Simulation summary

At the r²SCAN level, an H atom (of a hydroxyl; nearest O at 0.982 and 1.84 Å; its O has Ga at 1.92 Å (which has 4 O), In at 2.21 Å (6 O), Zn at 2.29 Å (5 O)) at interstitial H (charge +1; as a hydroxyl; nearest metals Zn at 2.2 Å, Ga at 2.3 Å, In at 2.4 Å, In at 2.6 Å and Zn at 2.7 Å) in amorphous InGaZnO4 (remark: such values missed their lab check, which had only other elements; a learned potential made the glass) shows a nuclear quadrupole coupling constant C_Q of ²H of 0.238 MHz and a ηQ of 0.07.
According to LAK on r²SCAN geometries, an H atom (neighbours Zn at 1.76 Å (which has 3 O), In at 1.93 Å (4 O); nearest O at 2.65 and 2.75 Å) at an O vacancy holding two H (charge +2; as one H on metal and a hydroxyl; the missing O was bonded to 1 In and 3 Zn; nearest metals In at 2.0 Å, Zn at 2.1 Å, Zn at 2.3 Å, Zn at 2.8 Å and Zn at 3.1 Å) in a-In–Ga–Zn–O with cation ratio In:Ga:Zn = 3:1:1 (remark: such values missed their lab check, which had only other elements; a learned potential made the glass) has a nuclear quadrupole coupling constant C_Q of ²H of 0.062 MHz and a ηQ of 0.15.
At the LAK on r²SCAN geometries level, an H atom (neighbours In at 1.83 Å (which has 5 O), In at 2.01 Å (5 O); nearest O at 2.30 and 2.54 Å) at interstitial H (charge -1; as H on metal; nearest metals In at 1.8 Å, In at 2.0 Å, In at 2.9 Å, In at 3.0 Å and Ga at 3.0 Å) in a-In–Ga–Zn–O with cation ratio In:Ga:Zn = 4:1:1 (remark: such values missed their lab check, which had only other elements; a learned potential made the glass; usually not the lowest form at this charge) shows a nuclear quadrupole coupling constant C_Q of ²H of 0.043 MHz and a ηQ of 0.51.
According to r²SCAN, an H atom (of a hydroxyl; nearest O at 0.994 and 1.82 Å; its O has In at 2.25 Å (which has 5 O), In at 2.27 Å (6 O), In at 2.34 Å (6 O)) at interstitial H (charge -1; as a hydroxyl; nearest metals Zn at 2.6 Å, In at 2.7 Å, In at 2.8 Å, Zn at 2.9 Å and Zn at 2.9 Å) in amorphous InZnO_x (In/Zn = 1/3) (remark: such values missed their lab check, which had only other elements; a learned potential made the glass; it may ionize in a larger cell; metals trap two of the electrons, and in HSE06 such forms are almost never as stable as charge +1) has a nuclear quadrupole coupling constant C_Q of ²H of 0.212 MHz and a ηQ of 0.03.
At the HSE06 on r²SCAN geometries level, an H atom (neighbours Ga at 1.74 Å (which has 4 O), In at 1.95 Å (5 O); nearest O at 2.43 and 2.58 Å) at interstitial H (charge -1; as H on metal; nearest metals Ga at 1.7 Å, In at 2.0 Å, Ga at 3.1 Å, Ga at 3.2 Å and Ga at 3.2 Å) in amorphous InGaO_x (In/Ga = 1/5) (remark: such values missed their lab check, which had only other elements; a learned potential made the glass; usually not the lowest form at this charge; includes a lasting rearrangement of the glass) shows a nuclear quadrupole coupling constant C_Q of ²H of 0.047 MHz and a ηQ of 0.51.
According to r²SCAN, an H atom (neighbours In at 1.81 Å (which has 4 O), Zn at 1.92 Å (4 O); nearest O at 2.49 and 2.74 Å; H at 2.24 Å) at an O vacancy holding two H (charge 0; as two H on metals; the missing O was bonded to 2 In, 1 Ga and 1 Zn; nearest metals Zn at 1.9 Å, Ga at 2.1 Å, In at 2.5 Å, In at 3.1 Å and In at 3.6 Å) in a-In–Ga–Zn–O with cation ratio In:Ga:Zn = 3:2:1 (remark: such values missed their lab check, which had only other elements; a learned potential made the glass) has a nuclear quadrupole coupling constant C_Q of ²H of 0.063 MHz and a ηQ of 0.05.
According to r²SCAN, an H atom (neighbours Ga at 1.68 Å (which has 4 O), In at 1.92 Å (5 O); nearest O at 2.63 and 2.65 Å) at an O vacancy holding one H (charge +1; as H on metal; the missing O was bonded to 1 In and 3 Ga; nearest metals Ga at 1.8 Å, In at 2.0 Å, Ga at 2.5 Å, Ga at 2.7 Å and Ga at 3.0 Å) in amorphous InGaO_x (In/Ga = 1/1) (remark: such values missed their lab check, which had only other elements; a learned potential made the glass) has a nuclear quadrupole coupling constant C_Q of ²H of 0.080 MHz and a ηQ of 0.03.
According to r²SCAN, an H atom (neighbours Zn at 1.66 Å (which has 3 O), Zn at 1.83 Å (4 O); nearest O at 2.44 and 2.64 Å) at interstitial H (charge -1; as H on metal; nearest metals Zn at 1.7 Å, Zn at 1.8 Å, Zn at 2.4 Å, Zn at 2.6 Å and Zn at 2.6 Å) in a-In–Ga–Zn–O with cation ratio In:Ga:Zn = 1:1:4 (remark: such values missed their lab check, which had only other elements; a learned potential made the glass; usually not the lowest form at this charge; the sign means little, as η is near 1) has a nuclear quadrupole coupling constant C_Q of ²H of 0.033 MHz and a ηQ of 0.90.
At the r²SCAN level, an H atom (neighbours Zn at 1.58 Å (which has 3 O), Ga at 1.76 Å (4 O); nearest O at 2.35 and 2.44 Å) at an O vacancy holding one H (charge -1; as H on metal; the missing O was bonded to 1 In, 1 Ga and 2 Zn; nearest metals Zn at 1.6 Å, In at 2.0 Å, In at 2.2 Å, Zn at 2.3 Å and Ga at 3.0 Å) in a-In–Ga–Zn–O with cation ratio In:Ga:Zn = 4:2:3 (remark: such values missed their lab check, which had only other elements; a learned potential made the glass; it may ionize in a larger cell; metals trap two of the electrons, and in HSE06 such forms are almost never as stable as charge +1) shows a nuclear quadrupole coupling constant C_Q of ²H of 0.088 MHz and a ηQ of 0.20.
According to r²SCAN, an H atom (neighbours Ga at 1.56 Å (which has 3 O); nearest O at 2.53 and 2.62 Å) at interstitial H (charge -1; as H on metal; nearest metals Ga at 1.6 Å, Zn at 2.4 Å, Ga at 3.0 Å, Ga at 3.2 Å and Zn at 3.3 Å) in amorphous GaZnO_x (Ga/Zn = 1/1) (remark: such values missed their lab check, which had only other elements; a learned potential made the glass; usually not the lowest form at this charge) has a nuclear quadrupole coupling constant C_Q of ²H of 0.071 MHz and a ηQ of 0.07.
At the HSE06 on r²SCAN geometries level, an H atom (neighbours Zn at 1.71 Å (which has 3 O), Zn at 1.84 Å (3 O), In at 2.15 Å (4 O); nearest O at 2.75 and 2.79 Å) at an O vacancy holding one H (charge +1; as H on metal; the missing O was bonded to 1 In and 3 Zn; nearest metals Zn at 1.9 Å, Zn at 2.0 Å, In at 2.4 Å, Zn at 2.8 Å and Zn at 3.1 Å) in amorphous InZnO_x (In/Zn = 1/5) (remark: such values missed their lab check, which had only other elements; a learned potential made the glass) shows a nuclear quadrupole coupling constant C_Q of ²H of 0.046 MHz and a ηQ of 0.62.
According to LAK on r²SCAN geometries, an H atom (of a hydroxyl; nearest O at 0.980 and 1.97 Å; its O has Zn at 1.97 Å (which has 4 O), Zn at 2.01 Å (5 O), Zn at 2.05 Å (4 O)) at interstitial H (charge +1; as a hydroxyl; nearest metals Zn at 2.3 Å, Zn at 2.4 Å, Ga at 2.5 Å, Zn at 2.5 Å and Zn at 2.6 Å) in amorphous GaZnO_x (Ga/Zn = 1/2) (remark: such values missed their lab check, which had only other elements; a learned potential made the glass) has a nuclear quadrupole coupling constant C_Q of ²H of 0.247 MHz and a ηQ of 0.06.
At the HSE06 on r²SCAN geometries level, an H atom (neighbours Ga at 1.56 Å (which has 3 O), In at 2.42 Å (5 O); nearest O at 2.43 and 2.55 Å) at interstitial H (charge -1; as H on metal; nearest metals Ga at 1.6 Å, Ga at 2.4 Å, In at 2.4 Å, Zn at 2.5 Å and Zn at 3.2 Å) in a-In–Ga–Zn–O with cation ratio In:Ga:Zn = 1:1:2 (remark: such values missed their lab check, which had only other elements; a learned potential made the glass; usually not the lowest form at this charge) shows a nuclear quadrupole coupling constant C_Q of ²H of 0.073 MHz and a ηQ of 0.02.
At the LAK on r²SCAN geometries level, an H atom (neighbours Zn at 1.59 Å (which has 3 O), Zn at 1.78 Å (3 O); nearest O at 2.58 and 2.63 Å) at an O vacancy holding one H (charge -1; as H on metal; the missing O was bonded to 2 In and 1 Zn; nearest metals In at 1.6 Å, In at 1.8 Å, Zn at 2.3 Å, In at 3.2 Å and In at 3.3 Å) in amorphous InZnO_x (In/Zn = 1/1) (remark: such values missed their lab check, which had only other elements; a learned potential made the glass; the structure isn't a minimum in HSE06; it may ionize in a larger cell; metals trap two of the electrons, and in HSE06 such forms are almost never as stable as charge +1) shows a nuclear quadrupole coupling constant C_Q of ²H of 0.055 MHz and a ηQ of 0.59.
At the r²SCAN level, an H atom (neighbours In at 1.79 Å (which has 4 O), In at 2.16 Å (5 O), In at 2.44 Å (3 O); nearest O at 2.60 and 2.72 Å) at an O vacancy holding one H (charge -1; as H on metal; the missing O was bonded to 4 In; nearest metals In at 1.9 Å, In at 2.2 Å, In at 2.3 Å, In at 2.7 Å and Zn at 2.9 Å) in amorphous InZnO_x (In/Zn = 1/2) (remark: such values missed their lab check, which had only other elements; a learned potential made the glass; it may ionize in a larger cell; metals trap two of the electrons, and in HSE06 such forms are almost never as stable as charge +1) shows a nuclear quadrupole coupling constant C_Q of ²H of 0.060 MHz and a ηQ of 0.18.
According to r²SCAN, an H atom (neighbours Ga at 1.71 Å (which has 4 O), Zn at 1.80 Å (3 O); nearest O at 2.59 and 2.66 Å) at an O vacancy holding one H (charge +1; as H on metal; the missing O was bonded to 1 Ga and 2 Zn; nearest metals Ga at 1.8 Å, Zn at 2.0 Å, Zn at 2.3 Å, Zn at 2.9 Å and Zn at 3.2 Å) in amorphous In-Ga-Zn oxide (In:Ga:Zn = 5:1:3) (remark: such values missed their lab check, which had only other elements; a learned potential made the glass) has a nuclear quadrupole coupling constant C_Q of ²H of 0.057 MHz and a ηQ of 0.33.